Computed values

HfLi₂N₂ (space group P3̄m1, trigonal) / DFT (PBE) / calculated E_gap: 1.90 eV
HfBa₄O₆ (space group R3̄c, rhombohedral), (0001)-plane biaxial strain: -0.5% / PET-OMat-S+D3(BJ) (machine-learned potential) / energy relative to the unstrained structure: 0.464 meV/atom / average in-plane stress (σxx + σyy)/2 (tensile > 0): -0.813 GPa
ordered InSe₀.₅S₀.₅ (space group Pmn2₁, orthorhombic) / HSE06@PBE / calculated smallest direct gap: 1.987 eV
SnTiS (space group P3m1, trigonal) / DFT (PBE) / atomic volume: 21.3 Å³ per atom